{"compound": "rhombohedral Al6GaSb7", "space_group": "R3m", "method": "r2SCAN", "energy of formation [eV/atom]": -0.26}
{"compound": "cubic K2CsSb", "method": "BEEF-vdW", "volume [Å³/atom]": 43.6}
{"compound": "hexagonal NaIF2", "space_group": "P63/mmc", "method": "PBEsol+D3(BJ)", "remark": "doubtful: the cell is unstable against strain in DFT", "elastic constant C11 [GPa]": 43.75, "elastic constant C12 [GPa]": 14.00, "elastic constant C13 [GPa]": 18.01, "elastic constant C33 [GPa]": 56.26, "elastic constant C44 [GPa]": -37.63}
{"compound": "monoclinic Zn6Se5O", "space_group": "Pm", "system": "in the Zn6S5O lattice", "method": "r²SCAN50+SOC", "calculated band gap [eV]": 3.70}
{"compound": "trigonal MoHf2SiC4", "space_group": "P3m1", "system": "+2.25% [1-100] uniaxial strain", "method": "r2SCAN", "mean transverse strain [%]": -0.637}
{"compound": "orthorhombic FeMnNb4Ta4", "space_group": "Cmmm", "method": "HSE06", "density of states within about 0.2 eV of the Fermi level [states/eV per atom]": 0.545}
{"compound": "tetragonal Au3AsTe4", "space_group": "I-42m", "method": "HSE12s", "calculated band gap [eV]": 0.00}
{"compound": "tetragonal Ga3Ni2Co", "space_group": "P4/mmm", "method": "PET-OMat-S (machine-learned potential)", "volume [Å³/atom]": 12.2}
{"compound": "trigonal NaGeO6I", "space_group": "P312", "system": "-2% (0001) biaxial strain", "method": "r2SCAN", "lowest optical phonon at the zone centre (negative if imaginary) [cm⁻¹]": 166.8}
{"compound": "rhombohedral AlZnPS", "space_group": "R3m", "method": "r2SCAN", "static permittivity": 9.2}
{"compound": "B20 CoSi", "space_group": "P213", "system": "+2.4% strain along [110], no Poisson relaxation", "method": "PBEsol", "lowest optical phonon at the zone centre (negative if imaginary) [cm⁻¹]": 184.1}
{"compound": "tetragonal Cu3WMg2", "space_group": "P4/mmm", "method": "r2SCAN", "density [g/cm³]": 8.149, "mean distance to the nearest neighbour [Å]": 2.682, "lattice constant a [Å]": 2.823, "lattice constant c [Å]": 10.82, "mean distance from the Cu site to its 12 nearest neighbours [Å]": 2.734}
{"compound": "rhombohedral YIn2Sc2N5", "space_group": "R3m", "method": "LDA", "mean electron mass [m_e]": 0.54}
{"compound": "cubic MnNi4Ge3", "space_group": "Im-3m", "method": "LDA", "remark": "not the ground state", "density of states within about 0.2 eV of the Fermi level [states/eV per atom]": 0.686, "spin polarisation near the Fermi level [%]": -18.28, "largest spin moment on one atom [μB]": 3.072}
{"compound": "orthorhombic SnGa2Sr3Si", "space_group": "Imm2", "system": "strained +1.5% in shear between [001] and [100]", "method": "PBEsol", "lowest optical phonon at the zone centre (negative if imaginary) [cm⁻¹]": 57.31}
{"compound": "rhombohedral LaCsO2", "space_group": "R3m", "method": "LDA", "energy of formation [eV/atom]": -2.88}